First-principles data

H2 adsorbed on bare tetragonal W2N(001), of the β-Mo2N type (1.46 nm² cell, gas at 10 Pa) was studied in transition-state theory on r2SCAN+rVV10 (remark: not checked against measurements; the adsorbed molecule has a nearly broken bond; the slab has a lower form), where its log10 of the equilibrium fractional coverage by the intact molecule, ignoring reactions (250 °C) equals -2.9.
MoOCl4 adsorbed on α-cristobalite SiO2(101) with a surface Si-H density of 4.9 nm⁻² (at a gas pressure of 10 Pa, in a 1.63 nm² simulation cell) was studied in transition-state theory on ωB97M-V//r2SCAN+rVV10 (remark: not checked against measurements), where its log10 of the equilibrium fractional coverage by the intact molecule, ignoring reactions (250 °C) equals -8.4.
H2 adsorbed on a full inhibitor layer of bis(dimethylamino)dimethylsilane (bound by SiMe2(NMe2)2 + H* → SiC4H12N* + C2H7N; 2.0 per nm²) on β-Si3N4(0001) with 6.0 OH and 6.0 NH per nm² (1.50 nm² cell, gas at 10 Pa) was studied in transition-state theory on optB88-vdW//r2SCAN+rVV10 (remark: r2SCAN+rVV10 missed its lab check on layers' densities and losses; the slab has a lower form), where its log10 of the equilibrium fractional coverage by the intact molecule, ignoring reactions (250 °C) equals -6.0.
MoO2Cl2 adsorbed on a full inhibitor layer of butyl(dimethylamino)dimethylsilane (bound by SiMe2(nBu)(NMe2) + H* → SiC6H15* + C2H7N; 2.7 per nm²), less one molecule per cell, on amorphous Al2O3 with 7.2 OH/nm² (at a gas pressure of 10 Pa, in a 1.11 nm² simulation cell) was studied in transition-state theory on rev-vdW-DF2//r2SCAN+rVV10 (remark: not checked against measurements; one patch of a glass that a learned potential made; the reference layer relaxed to a lower form; the slab has a lower form; with estimated vibrations), where its log10 of the equilibrium fractional coverage by the intact molecule, ignoring reactions (400 °C) equals -8.7.
HfCl4 adsorbed on a full inhibitor layer of aniline (bound by aniline + OH* → C6H6N* + H2O; 4.2 per nm²), less one molecule per cell, on native copper oxide modeled as Cu2O(100) with 5.6 bridging OH nm⁻² (at a gas pressure of 10 Pa, in a 1.43 nm² simulation cell) was studied in transition-state theory on optB88-vdW//r2SCAN+rVV10 (remark: not checked against measurements; with estimated vibrations), where its log10 of the equilibrium fractional coverage by the intact molecule, ignoring reactions (250 °C) equals -1.2.
Within transition-state theory on rev-vdW-DF2//r2SCAN+rVV10, (2,4-dimethylpentadienyl)(ethylcyclopentadienyl)ruthenium adsorbed on bare TiN(100) (1.16 nm² cell, gas at 10 Pa) (remark: not checked against measurements) is found to have a log10 of the equilibrium fractional coverage by the intact molecule, ignoring reactions (250 °C) of -5.5.
ZrCl4 adsorbed on amorphous HfO2 with 6.7 OH/nm² (at a gas pressure of 10 Pa, in a 1.19 nm² simulation cell) was studied in transition-state theory on HSE06-D3(BJ)//r2SCAN+rVV10 (remark: not checked against measurements; includes a surface proton's move; one patch of a glass that a learned potential made), where its log10 of the equilibrium fractional coverage by the intact molecule, ignoring reactions (250 °C) equals 0.0.
Within transition-state theory on HSE06-D3(BJ)//r2SCAN+rVV10, tricarbonyl(trimethylenemethane)ruthenium adsorbed on a full inhibitor layer of (dimethylamino)trimethylsilane (bound by SiMe3(NMe2) + H* → SiC3H9* + C2H7N; 2.5 per nm²) on a-Si2N2O with mixed termination (1.7 NH2 + 3.4 OH + 3.4 NH per nm²) (at a gas pressure of 10 Pa, in a 1.18 nm² simulation cell) (remark: not checked against measurements; one patch of a glass that a learned potential made; the slab has a lower form; with estimated vibrations) is found to have a log10 of the equilibrium fractional coverage by the intact molecule, ignoring reactions (250 °C) of -10.0.
Dichlorobis(cyclopentadienyl)hafnium adsorbed on a full inhibitor layer of acetylacetone (enol) (bound by Hacac → C5H7O2* + ½ H2; 2.7 per nm²), less one molecule per cell, on bare Cu(111) (1.48 nm² cell, gas at 10 Pa) was studied in transition-state theory on r2SCAN+rVV10 (remark: not checked against measurements; the inhibitors move aside, over an unknown barrier; with estimated vibrations), where its log10 of the equilibrium fractional coverage by the intact molecule, ignoring reactions (250 °C) equals -4.7.
Within transition-state theory on rev-vdW-DF2//r2SCAN+rVV10, Ge2H6 adsorbed on germanium (100) surface, 2×1 dimer reconstruction, with one hydrogen atom on each dimer atom (at a gas pressure of 10 Pa, in a 1.28 nm² simulation cell) (remark: not checked against measurements) is found to have a log10 of the equilibrium fractional coverage by the intact molecule, ignoring reactions (250 °C) of -9.3.
(cyclopentadienyl)tris(dimethylamido)hafnium adsorbed on a full inhibitor layer of 1,2,4-triazole (bound by triazole → C2H3N3*; 2.7 per nm²) on W (110), bare (at a gas pressure of 10 Pa, in a 1.48 nm² simulation cell) was studied in transition-state theory on rev-vdW-DF2//r2SCAN+rVV10 (remark: not checked against measurements; with estimated vibrations), where its log10 of the equilibrium fractional coverage by the intact molecule, ignoring reactions (250 °C) equals -5.7.
Within transition-state theory on optB88-vdW//r2SCAN+rVV10, MoCl5 adsorbed on a full inhibitor layer of tris(dimethylamino)(methyl)silane (bound by SiMe(NMe2)3 → SiC5H15N2* + C2H6N*; 1.3 per nm²), less one molecule per cell, on Mo (110), bare (at a gas pressure of 10 Pa, in a 1.54 nm² simulation cell) (remark: not checked against measurements; its electronic state is in doubt; with estimated vibrations) is found to have a log10 of the equilibrium fractional coverage by the intact molecule, ignoring reactions (400 °C) of 0.0.
Bis(ethylcyclopentadienyl)ruthenium adsorbed on a full inhibitor layer of acetic acid (bound by AcOH + OH* → C2H3O2* + H2O; 3.9 per nm²), less one molecule per cell, on amorphous Ta2O5 with 4.7 OH per nm² (1.27 nm² cell, gas at 10 Pa) was studied in transition-state theory on rev-vdW-DF2//r2SCAN+rVV10 (remark: not checked against measurements; one patch of a glass that a learned potential made; the slab has a lower form; with estimated vibrations), where its log10 of the equilibrium fractional coverage by the intact molecule, ignoring reactions (250 °C) equals -3.3.
Within transition-state theory on rev-vdW-DF2//r2SCAN+rVV10, butanethiol adsorbed on GaN(0001) with θ(OH) = 0.75 and θ(H2O) = 0.25 per top-layer Ga atom (at a gas pressure of 10 Pa, in a 1.05 nm² simulation cell) (remark: not checked against measurements; the polar slab has an unscreened field; the slab has a lower form) is found to have a log10 of the equilibrium fractional coverage by the intact molecule, ignoring reactions (250 °C) of -8.4.
Pyridine adsorbed on native oxide of tungsten, modeled as amorphous WO3 with 4.1 OH per nm² (at a gas pressure of 10 Pa, in a 1.46 nm² simulation cell) was studied in transition-state theory on ωB97M-V//r2SCAN+rVV10 (remark: not checked against measurements; one patch of a glass that a learned potential made), where its log10 of the equilibrium fractional coverage by the intact molecule, ignoring reactions (250 °C) equals -3.0.
H2 adsorbed on a full inhibitor layer of bis(dimethylamino)dimethylsilane (bound by SiMe2(NMe2)2 → SiC6H17N2* + ½ H2; 1.9 per nm²) on Ru (0001), bare (at a gas pressure of 10 Pa, in a 1.57 nm² simulation cell) was studied in transition-state theory on r2SCAN+rVV10 (remark: this method missed its lab check on layers' densities and losses; the reference surface relaxed to a lower form), where its log10 of the equilibrium fractional coverage by the intact molecule, ignoring reactions (250 °C) equals -8.7.